Calculated properties

compound & system & method & remark & result \\
\hline
4H-SiC(000-1):F (1 F per top C) & etch step (*Si)3CF + HF(g) → (*Si)2CHF + *SiF (HF breaking the C-Si back bond), 0.98 nm² surface cell & rev-vdW-DF2//r2SCAN+rVV10 & not checked against measurements; on the hexagonally stacked one of this polytype's two terraces; other bonds change too & reaction energy ΔE$_r$ (product relative to isolated reactants) 2.28 eV \\
the reaction SiClCH3* → SiCH3* + Cl* on Co/Si-terminated CoSi2(110) & - & RPBE//rev-vdW-DF2 & not checked against measurements & reaction energy with each species adsorbed separately -0.39 eV \\
α-cristobalite SiO$_2$(101) at a single-silanol coverage of 4.9 groups/nm² & etch step (*NH)SiF(CH3)2 + HF(g) + NH3(g) → *NH2 + NH3(g) + SiF2(CH3)2(g) (HF breaking the last Si-N back bond, with NH3 as the proton's relay), 1.63 nm² surface cell & HSE06-D3(BJ)//r2SCAN+rVV10 & not checked against measurements & ΔE (separated reactants → separated products) -0.45 eV; final-state energy relative to the separated reactants (products still adsorbed) -1.18 eV; E(both gaseous products desorbed) − E(both adsorbed) 0.73 eV \\
the reaction HCOOH* → COOH* + H* on Ru(10-15) precovered with 8.9 O per nm² & 1.35 nm² cell & rev-vdW-DF2 & not checked against measurements; the search may have missed a lower arrangement of the layer & reaction energy with each species adsorbed separately 0.32 eV \\
H$_2$* → 2 H* on O-precovered Ir(211) (9.1 O/nm²) & surface cell area 1.09 nm² & optB88-vdW//rev-vdW-DF2 & not checked against measurements; a pose with a barely broken bond is lower; an adsorbed state may be short-lived; the layer rearranges into a lower form than its reference; the layer has a lower arrangement that the search missed; the search may have missed a lower arrangement of the layer & reaction energy with each species adsorbed separately -0.58 eV \\
Si$_2$H$_6$* → 2 SiH$_3$* on Si-terminated TaSi$_2$(10-12) with 9.2 nm⁻² of preadsorbed Cl & surface cell area 1.53 nm² & r2SCAN+rVV10//rev-vdW-DF2 & not checked against measurements; the surface itself rearranges; the layer rearranges into a lower form than its reference; it may split as it lands; the layer rearranges into a higher form than its reference, and a lower one may exist; the layer has a lower arrangement that the search missed; may include a further rebuilding of the surface; the layer is metastable & reaction energy with each species adsorbed separately 1.39 eV \\
reaction Hf(N(CH3)2)2Cp(NH)* → Hf(HN(CH3)2)(N(CH3)2)CpN* on Hf/N-terminated HfN(100) & - & rev-vdW-DF2 & this method puts whole depositions too far uphill & reaction energy with each species adsorbed separately 1.02 eV \\
reaction Ru(acac)2(CO)2* → Ru(acac)2(CO)* + CO* on Al/Ru-terminated RuAl(110) & acac: acetylacetonate & rev-vdW-DF2 & this method puts whole depositions too far uphill & reaction energy with each species adsorbed separately -1.42 eV \\
reaction Ti(N(CH3)2)2Cl2* + SiH3* → Ti(N(CH3)2)2Cl* + SiH3Cl* on Si/Ti-terminated Ti5Si3(0001) & - & RPBE//rev-vdW-DF2 & this method puts whole depositions too far uphill; the program warned about an electronic state & reaction energy with each species adsorbed separately 0.07 eV \\
CH$_3$O* → HCHO* + H* on Al/Cu-terminated η2-CuAl(001) (axes b < c < a) & - & RPBE//rev-vdW-DF2 & not checked against measurements & reaction energy with each species adsorbed separately 0.41 eV \\
hydroxylated monoclinic HfO$_2$(-111) surface bearing 2.3 terminal OH, 2.3 bridging OH and 2.3 H$_2$O per nm² & reaction O-H* + WF6 → O-WF5* + HF (first ligand exchange), 1.31 nm² supercell & r2SCAN+rVV10 & not checked against measurements; other bonds change too & ΔE$_{rxn}$ (separated reactants → separated products) -1.36 eV \\
the reaction Cu(cyclo[CH2CH2CHCHCH2CHCHCH])* → Cu* + cyclo[CH2CH2CHCHCH2CHCHCH]* on Al/Cu-terminated θ-CuAl2(101) & - & rev-vdW-DF2 & this method puts whole depositions too far uphill & reaction energy with each species adsorbed separately 0.00 eV \\
pristine bixbyite Y$_2$O$_3$(111) & etch step *YBr + HBr(g) → *YBr-Br + H (on 1 O) (HBr splitting its H-Br bond; once the site has reacted with 1 HBr), 1.94 nm² surface cell & r2SCAN+rVV10 & not checked against measurements & reaction energy ΔE$_r$ (product relative to isolated reactants) -1.70 eV \\
amorphous Ta$_2$O$_5$ with 4.7 OH/nm² & reaction O-H* + O-Zr(C5H5)(NMe2)2* → (O)2Zr(C5H5)(NMe2)* + HNMe2 (later ligand exchange; following O-H* + ZrCp(NMe2)3 → O-Zr(C5H5)(NMe2)2* + HNMe2; the grafted Zr is bonded to one O of the surface; one surface proton has also moved), 1.27 nm² surface cell & rev-vdW-DF2//r2SCAN+rVV10 & not checked against measurements; one patch of a glass that a learned potential made; the starting surface has a lower form & ΔE$_{rxn}$ (separated products) -0.03 eV; energy change of reaction to the separated products at the most favorable site identified -0.40 eV; pre-desorption reaction energy (to adsorbed products) -0.80 eV; product desorption energy 0.77 eV \\
reaction Rh(C2H4)2(Cp)* → Rh(C2H4)(Cp)* + C2H4* on Rh(100) & - & RPBE//rev-vdW-DF2 & this method puts whole depositions too far uphill; an adsorbate's ring lies on the surface, and has nearly left its metal; a bond is so stretched that an adsorbate may be little more than its pieces; a pose with a barely broken bond is lower & reaction energy with each species adsorbed separately -0.92 eV \\
fluorinated (10-10)-oriented wurtzite ZnO, fluorine areal density 11.9×10¹⁴ cm⁻² & ligand transfer F* + MoO2Cl2 → Cl* + MoO2FCl, which hands Cl to a top Zn atom (originally bonded to 4 F and 1 O), 1.34 nm² surface cell & r2SCAN+rVV10 & not checked against measurements; other bonds change too; the surface is metastable, as it has a lower form & reaction energy from the most stable bound state found to the separated products 1.13 eV \\
CCHCHCHC* → CHCHC* + CHC* step on Al-terminated D0₂₃ ZrAl$_3$(110) & - & r2SCAN+rVV10//rev-vdW-DF2 & not checked against measurements & reaction energy with each species adsorbed separately 0.37 eV \\
a-Ga$_2$O$_3$ & reaction Ga-O + H2 → Ga-H + H-O of one molecule with one Ga-O bond, 3 typical bonds, averaged & rev-vdW-DF2 on r2SCAN+rVV10 geometries & the same calculation in r2SCAN+rVV10 missed its lab check on reaction energies; a learned potential made the glass; the search is unsure in glasses with a metal; reducing the cations instead may be far more favourable; at some sites the attacked bond doesn't fully break & energy of the product minus that of the free molecule plus the empty glass 1.12 eV \\
Al(C$_2$H$_5$)(dmap)* → Al(C$_2$H$_5$)* + dmap* over the Al-terminated Ni$_2$Al$_3$(10-11) slab & dmap: 1-dimethylamino-2-propoxide & RPBE//rev-vdW-DF2 & this method puts whole depositions too far uphill & reaction energy with each species adsorbed separately -0.28 eV \\
Al(111) clean surface & reaction Cl* + SiH3* → SiH3Cl (ligand's removal by a reducing agent's fragment; following SiH3Cl → SiH3* + Cl*; the grafted Si is bonded to one Al of the surface), 1.10 nm² surface cell & r2SCAN+rVV10 & not checked against measurements & ΔE$_{rxn}$ (separated products) 0.66 eV \\
transfer of CH$_3$N(CH$_3$)CH$_2$CHN(CH$_3$)CH$_3$ from adsorbed Ni(CH$_3$N(CH$_3$)CH$_2$CHN(CH$_3$)CH$_3$) onto the Al-terminated NiAl(100) surface leaving Ni as an adatom & - & optB88-vdW//rev-vdW-DF2 & this method puts whole depositions too far uphill & reaction energy with each species adsorbed separately -0.01 eV \\
SiH$_3$Cl(ads) → SiH$_2$Cl(ads) + H(ads) on NiSi$_2$(111) (Si termination, Ni precoverage 15.6 nm⁻²) & surface cell area 1.15 nm² & RPBE//rev-vdW-DF2 & not checked against measurements & reaction energy with each species adsorbed separately -0.05 eV \\
InN(000-1) with H background coverage around the reaction site & reaction CH3* + H* → CH4(g) (recombinative desorption) at two neighbouring top atoms (N-CH3 and N-H), θ(H) = 3/4, in-plane cell area 1.30 nm² & r2SCAN+rVV10 & not checked against measurements; its electronic state is in doubt & pre-desorption reaction energy (to adsorbed products) 3.41 eV; product desorption energy 0.13 eV \\
reaction SiH$_2$I$_2$* → SiH$_2$I* + I* on Ru/Si-terminated CsCl-type RuSi(110) with 6.2 CO per nm² preadsorbed & surface cell area 0.97 nm² & RPBE//rev-vdW-DF2 & not checked against measurements; it may split as it lands & reaction energy with each species adsorbed separately -0.90 eV \\
the reaction Ti(CH3)Cl2* → Ti(CH3)Cl* + Cl* on Si-terminated C49-TiSi2(021) (axes a < c < b) & - & rev-vdW-DF2 & this method puts whole depositions too far uphill; the surface itself rearranges & reaction energy with each species adsorbed separately -0.26 eV \\
reaction H2* → 2 H* on Si-terminated MnP-type RhSi(011) (axes b < a < c) precovered with 12.6 Si per nm² & surface cell area 1.58 nm² & RPBE//rev-vdW-DF2 & not checked against measurements; the search may have missed a lower arrangement of the layer & reaction energy with each species adsorbed separately -0.60 eV \\
bond cleavage in adsorbed SiHBr$_2$ yielding SiHBr* + Br* on the Mo/Si termination of tetragonal MoSi$_2$(110) & - & rev-vdW-DF2 & not checked against measurements & reaction energy with each species adsorbed separately -0.05 eV \\
*CH$_3$C(CH)CH$_3$ → *CH$_3$C(C)CH$_3$ + *H on Mo$_5$Si$_3$(110) (Si-terminated) & - & optB88-vdW//rev-vdW-DF2 & not checked against measurements & reaction energy with each species adsorbed separately -0.29 eV \\
reaction AlH(CH$_3$)$_2$* → AlH(CH$_3$)* + CH$_3$* on Al/Rh-terminated RhAl(110) precovered with 3.0 PF$_3$ per nm² & surface cell area 1.01 nm² & r2SCAN+rVV10//rev-vdW-DF2 & this method puts whole depositions too far uphill; a bond is so stretched that an adsorbate may be little more than its pieces & reaction energy with each species adsorbed separately -0.51 eV \\
SiHCl$_3$(ads) → SiCl$_3$(ads) + H(ads) on Mo$_3$Si(110) (Si termination, N precoverage 11.8 nm⁻²) & surface cell area 1.35 nm² & optB88-vdW//rev-vdW-DF2 & not checked against measurements; the surface itself rearranges; the layer rearranges into a lower form than its reference; the layer rearranges into a higher form than its reference, and a lower one may exist; the layer has a lower arrangement that the search missed; may include a further rebuilding of the surface & reaction energy with each species adsorbed separately -1.53 eV \\
F-terminated Ge(100)-(2×1) (one F per dimer atom) & etch step (*Ge)GeF3 + HF(g) → *GeH + GeF4(g) (HF breaking the last Ge-Ge back bond; once the site has reacted with 2 F2), 1.28 nm² surface cell & r2SCAN+rVV10 & not checked against measurements; may include the relief of strain in an etched pit; other bonds change too & final-state energy relative to the separated reactants (products still adsorbed) -0.13 eV; desorption energy of the gas-phase product 0.60 eV \\
CH$_3$CH$_2$I* → CH$_2$CH$_2$I* + H* on Mo(110) already carrying 8.9 × 10¹⁴ Cl adatoms/cm² & surface cell area 1.12 nm² & RPBE//rev-vdW-DF2 & not checked against measurements; the layer rearranges into a higher form than its reference, and a lower one may exist & reaction energy with each species adsorbed separately 2.22 eV \\